| Crystal | System | Functional | Remark | Outward kinetic energy left to the H2O once it has escaped (estimated after a recoil of 2.644 eV) [eV] |
|---|---|---|---|---|
| hydroxylated monoclinic HfO2(-111), with 2.3 terminal OH, 2.3 bridging OH and 2.3 H2O per nm² | recoil ejection of H2O from the surface, kick along the outward normal to the group H2O as a whole, which has 1 O-Hf bond to the surface and whose O lies 0.25 Å below the highest atom, 1.31 nm² cell at 0 K | r²SCAN molecular dynamics | not checked against measurements | 1.09 |